Calculated properties

V_O in low-density a-InGaZnO₄ (5.24 g/cm³) (S4 (168-atom structural model)) was studied in hybrid DFT (HSE06) (remark: a learned potential made the glass; not checked against measurements), where its activation energy for long-range migration out of the deepest trap site, charge +2 equals 1.77 eV.